{"formula": "ordered CdS0.5Se0.25Te0.25", "sg": "R3m", "case": "+1.5% uniaxial strain along [1-100]", "xc": "Stillinger-Weber (force field)", "E_strained − E_unstrained [meV atom⁻¹]": 1.447, "uniaxial stress (tension positive) [GPa]": 1.128}
{"formula": "Hf2CSb", "sg": "P6_3/mmc", "xc": "AM05", "average volume per atom [Å3/atom]": 17}
{"formula": "Ca4BiTe2Br", "sg": "I4/mmm", "xc": "r2SCAN+D3(BJ)", "average volume per atom [Å3/atom]": 32}
{"formula": "sphalerite-type CdTe", "case": "-2% biaxial strain in the (110) plane", "xc": "HSE06", "calculated band gap E_g [eV]": 1.5, "measured": "unstrained CdTe (zincblende, F-43m): band gap = 1.56 eV (300 K)"}
{"formula": "MgZnInSn", "sg": "P3m1", "xc": "PET-MAD-S 1.6 (machine-learned potential)", "bulk modulus K [GPa]": 43}
{"formula": "TaCu3Zn2", "sg": "P4/mmm", "xc": "r2SCAN+SOC", "average volume per atom [Å3/atom]": 13}
{"formula": "AgAl7", "sg": "Fm-3m", "xc": "vdW-DF3-opt1", "average volume per atom [Å3/atom]": 16}
{"formula": "NbMo", "sg": "Fd-3m", "xc": "PBEsol", "wavenumber of the lowest-lying optical phonon at the Brillouin zone centre (negative if imaginary) [1/cm]": 208.8, "electron-phonon mass enhancement parameter λ": 0.311, "electron mean free path (EMFP) at 300 K [nm]": 13.64}
{"formula": "NiCu2Zn3", "sg": "P4/mmm", "xc": "BEEF-vdW", "density of states N(E) averaged over approximately E_F ± 0.2 eV [states/eV per atom]": 0.374}
{"formula": "In6P3SbAs2", "sg": "C2/m", "xc": "HSE06", "average volume per atom [Å3/atom]": 23}
{"formula": "HfReSn2S8", "sg": "C2/m", "xc": "PBEsol", "average volume per atom [Å3/atom]": 22}
{"formula": "ordered NaRbS0.5Se0.5", "sg": "P4mm", "xc": "r2SCAN", "remark": "doubtful", "directionally averaged hole effective mass (harmonic mean) [mₑ]": 1.602}
{"formula": "MgSc2GeO6", "sg": "R3", "xc": "PBEsol", "average volume per atom [Å3/atom]": 11}
{"formula": "AlBAs2", "sg": "P-4m2", "case": "-1.6% uniaxial strain along [001]", "xc": "PBEsol", "average volume per atom [Å3/atom]": 18}
{"formula": "Ga3AlSeS5", "sg": "Cm", "xc": "BEEF-vdW", "remark": "doubtful: it includes the strain energy of another functional's geometry", "formation energy from the elements [eV per atom]": -0.8}
{"formula": "GaAl2NP2", "sg": "P3m1", "xc": "PBEsol", "remark": "doubtful: the gap is so narrow that the bands may be crossed or inverted", "calculated band gap E_g [eV]": 0.0}